Simulation summary

[r2SCAN+U] K2NaMnO4 (potassium sodium manganese oxide) (#70) (remark: without LO-TO splitting): highest Γ-point phonon frequency = 837 cm⁻¹